First-principles data

compound, system, functional, remark, result
gaseous NHSiMe3, name: trimethylsilylaminyl radical, B2GP-PLYP-D3(BJ)//ωB97X-D3(BJ), not checked against measurements, vertical IP 9.68 eV; IP_ad (cation rearranges during geometry optimization) 5.58 eV; electron affinity (vertical) 1.34 eV; anion vertical detachment energy 2.17 eV
gaseous CHF=CF, "name: 1,2-difluorovinyl radical", B2GP-PLYP-D3(BJ)//ωB97X-D3(BJ), not checked against measurements, vertical IP 10.49 eV; electron affinity (vertical) 1.24 eV; anion vertical detachment energy 2.67 eV
gaseous Ir(C2H4), name: (ethylene)iridium, ωB97M-V//ωB97X-D3(BJ), not checked against measurements, vertical IP 7.49 eV; IP_ad 7.45 eV
gaseous GaMe2(NiPr2), name: (diisopropylamido)dimethylgallium, r2SCAN-D4//ωB97X-D3(BJ), this method's mean absolute error is over its lab check's limit, vertical IP 7.37 eV
gaseous HfBr3, name: hafnium tribromide, r2SCAN-D4//ωB97X-D3(BJ), not checked against measurements, vertical IP 7.85 eV; IP_ad 7.57 eV; electron affinity (vertical) 1.12 eV; electron affinity E(optimized neutral) − E(optimized anion) 1.21 eV; anion vertical detachment energy 1.32 eV
gaseous SeH(NH2), name: amidohydridoselenium, ωB97M-V//ωB97X-D3(BJ), not checked against measurements, vertical IP 9.29 eV; IP_ad 8.38 eV; adiabatic electron affinity (AEA) with the anion as a loose complex of fragments 0.13 eV; vertical detachment energy of the anion (weakly bound fragments) 2.49 eV
gaseous RuH2Cl, name: chlorodihydridoruthenium, B2GP-PLYP-D3(BJ)//ωB97X-D3(BJ), "not checked against measurements; a species has a lower, rearranged form", vertical IP 8.75 eV; electron affinity (vertical) 1.47 eV; electron affinity E(optimized neutral) − E(optimized anion) 2.35 eV
gaseous ScOBr, name: bromooxoscandium, B2GP-PLYP-D3(BJ)//ωB97X-D3(BJ), not checked against measurements; an electronic state is unsure, vertical IP 10.42 eV
gaseous SiH3(NH2), name: aminosilane, ωB97M-V//ωB97X-D3(BJ), not checked against measurements, vertical IP 9.99 eV; IP_ad 9.48 eV
gaseous GeMe3(NHtBu), name: (tert-butylamino)trimethylgermane, ωB97M-V//ωB97X-D3(BJ), not checked against measurements, vertical IP 8.08 eV; IP_ad 7.53 eV
gaseous GeMe3(NMe2), name: (dimethylamino)trimethylgermane, r2SCAN-D4//ωB97X-D3(BJ), not checked against measurements, vertical IP 7.55 eV; IP_ad 6.97 eV
gaseous AuMe(PF3), name: methyl(trifluorophosphine)gold, B2GP-PLYP-D3(BJ)//ωB97X-D3(BJ), not checked against measurements, vertical IP 9.58 eV; IP_ad 9.10 eV; electron affinity E(optimized neutral) − E(optimized anion) 0.44 eV; anion vertical detachment energy 3.08 eV
gaseous SiH3(NMe2), name: (dimethylamino)silane, CCSD(T)//ωB97X-D3(BJ), not checked against measurements, vertical IP 8.63 eV; IP_ad 8.15 eV
gaseous TiCl3I, name: trichloroiodotitanium, ωB97M-V//ωB97X-D3(BJ), -, vertical IP 10.02 eV
gaseous Ru(OAc)2, name: bis(acetato)ruthenium, r2SCAN-D4//ωB97X-D3(BJ), not checked against measurements, vertical IP 7.80 eV; IP_ad 7.60 eV; electron affinity (vertical) 0.96 eV; electron affinity E(optimized neutral) − E(optimized anion) 1.00 eV; anion vertical detachment energy 1.12 eV
gaseous TiCpMe2, name: (cyclopentadienyl)dimethyltitanium, ωB97M-V//ωB97X-D3(BJ), not checked against measurements, vertical IP 7.00 eV; IP_ad 6.77 eV; electron affinity (vertical) 0.26 eV; electron affinity E(optimized neutral) − E(optimized anion) 0.63 eV; anion vertical detachment energy 0.82 eV
gaseous RuO(OH), name: hydroxooxoruthenium, r2SCAN-D4//ωB97X-D3(BJ), not checked against measurements; a ground state's spin is unsure, vertical IP 8.47 eV; IP_ad 8.45 eV; electron affinity (vertical) 1.40 eV; electron affinity E(optimized neutral) − E(optimized anion) 1.57 eV; anion vertical detachment energy 1.59 eV
gaseous SiBr4, name: silicon tetrabromide, r2SCAN-D4//ωB97X-D3(BJ), this method's mean absolute error is over its lab check's limit, vertical IP 10.04 eV
gaseous TaF4(SMe), name: tetrafluoro(methanethiolato)tantalum, ωB97M-V//ωB97X-D3(BJ), not checked against measurements, vertical IP 10.22 eV; IP_ad 9.28 eV; electron affinity (vertical) 0.95 eV; electron affinity E(optimized neutral) − E(optimized anion) 1.44 eV; anion vertical detachment energy 2.01 eV
gaseous GaPhCl2, name: dichloro(phenyl)gallium, PBE0-D3(BJ)//ωB97X-D3(BJ), not checked against measurements, vertical IP 9.58 eV; IP_ad 9.27 eV; electron affinity (vertical) 0.39 eV; electron affinity E(optimized neutral) − E(optimized anion) 1.29 eV; anion vertical detachment energy 2.47 eV
gaseous SiH2(thf), name: dihydrido(tetrahydrofuran)silicon, CCSD(T)//ωB97X-D3(BJ), not checked against measurements, vertical IP 7.40 eV; IP_ad 6.59 eV; adiabatic electron affinity (AEA) with the anion as a loose complex of fragments 0.44 eV; vertical detachment energy of the anion (weakly bound fragments) 1.32 eV
gaseous AsF, name: arsenic monofluoride, ωB97M-V//ωB97X-D3(BJ), not checked against measurements, vertical IP 9.33 eV; IP_ad 9.23 eV; electron affinity (vertical) 0.91 eV; electron affinity E(optimized neutral) − E(optimized anion) 1.03 eV; anion vertical detachment energy 1.11 eV
gaseous GeH3(OH), name: hydroxygermane, PBE0-D3(BJ)//ωB97X-D3(BJ), not checked against measurements, vertical IP 10.83 eV; IP_ad 10.46 eV
gaseous TiF, name: titanium monofluoride, PBE0-D3(BJ)//ωB97X-D3(BJ), -, vertical IP 7.07 eV
gaseous MoO2(acac), name: (acetylacetonato)dioxomolybdenum, PBE0-D3(BJ)//ωB97X-D3(BJ), not checked against measurements, vertical IP 7.66 eV; IP_ad 7.12 eV; electron affinity (vertical) 1.17 eV
gaseous C(OH)2, name: dihydroxocarbon, PBE0-D3(BJ)//ωB97X-D3(BJ), not checked against measurements, vertical IP 9.63 eV; IP_ad 8.78 eV; adiabatic electron affinity (AEA) with the anion as a loose complex of fragments 1.57 eV; vertical detachment energy of the anion (weakly bound fragments) 1.36 eV
gaseous mmp, name: 1-methoxy-2-methyl-2-propoxyl radical, PBE0-D3(BJ)//ωB97X-D3(BJ), not checked against measurements, vertical IP 8.93 eV; IP_ad (cation rearranges during geometry optimization) 5.56 eV; electron affinity (vertical) 1.60 eV; anion vertical detachment energy 1.91 eV
gaseous FeCp(CO), name: carbonyl(cyclopentadienyl)iron, ωB97M-V//ωB97X-D3(BJ), not checked against measurements, vertical IP 7.39 eV
gaseous CuCl(N2), name: chloro(dinitrogen)copper, ωB97M-V//ωB97X-D3(BJ), not checked against measurements, vertical IP 9.89 eV; IP_ad 9.83 eV; electron affinity (vertical) 0.10 eV; electron affinity E(optimized neutral) − E(optimized anion) 0.51 eV; anion vertical detachment energy 1.16 eV
gaseous GeH3(NMe2), name: (dimethylamino)germane, r2SCAN-D4//ωB97X-D3(BJ), not checked against measurements, vertical IP 8.09 eV; IP_ad 7.50 eV
gaseous Ge(OH)3, name: trihydroxogermanium, CCSD(T)//ωB97X-D3(BJ), not checked against measurements, vertical IP 8.86 eV; IP_ad 7.62 eV; electron affinity (vertical) 1.61 eV; electron affinity E(optimized neutral) − E(optimized anion) 2.52 eV; anion vertical detachment energy 3.41 eV
gaseous ZnEt(nBu), name: butyl(ethyl)zinc, ωB97M-V//ωB97X-D3(BJ), -, vertical IP 8.60 eV